Computed values

## Nb adatom on a free-standing 1H-WS2 monolayer with a nearest-neighbour S divacancy in the top layer, binding site reached from above the sheet
r2SCAN+rVV10 results
Bader charge of Nb: 0.91 e
Hirshfeld moment of Nb: 0.34 μB
net spin moment: 1 μB
shortest Nb-W distance: 2.52 Å
shortest Nb-S distance: 2.61 Å